Calculated properties

formula  space group  functional  valence-band separation Ev1 − Ev2 [eV]
La₂LiCsSe₄  Cmcm, #63  r2SCAN+rVV10  0.00
C₁₂H₁₆N₂O₁₂  P-1, #2  r2SCAN+rVV10  0.05
AcSr₂KS₄  P2/m, #10  r2SCAN+rVV10  0.00
NaH₃As₂O₇  C2/m, #12  DFT (r2SCAN)  0.01
Ca2AsN3  Cmce  DFT (r2SCAN)  0.21
SnTlHF₆  P1, #1  DFT (r2SCAN)  1.39
Zn₃Ag₂F₈  C2/m, #12  DFT (r2SCAN)  0.04
SnRhTe  P2₁/c, #14  DFT (r2SCAN)  0.33
Rb₂SiTe₃  C2/m, #12  r2SCAN+rVV10  0.08
Cs2AgAlSb2  Ibam  r2SCAN+rVV10  0.09
C₉H₄OF₄  P1, #1  r2SCAN+rVV10  0.29
SnCa₃Te₄  Cmmm, #65  r2SCAN+rVV10  0.55
SnSiSe₄  P-42c, #112  r2SCAN+rVV10  0.27
TaTlRb₂Se₄  I-42m, #121  r2SCAN+rVV10  0.12
Sr8AuP5  I-4  r2SCAN+rVV10  0.00
Mg₉Si₅  R32, #155  DFT (r2SCAN)  0.31
K₃TbGe₃O₁₀H₂  Pnma, #62  DFT (r2SCAN)  0.00
GaBi₃Te₆  Cmc2₁, #36  r2SCAN+rVV10  0.00
LiNaCsBr₃  Cmcm, #63  r2SCAN+rVV10  0.00
YBaLiTe₃  Cmcm, #63  r2SCAN+rVV10  0.01
TbNaSeS  R3m, #160  DFT (r2SCAN)  0.00
Cd₄Te₃Se  R3m, #160  r2SCAN+rVV10  0.00
Ag₂S (silver sulfide)  P4/nmm, #129  DFT (r2SCAN)  0.00
ThPm₃Rb₃Se₈  R-3m, #166  r2SCAN+rVV10  0.00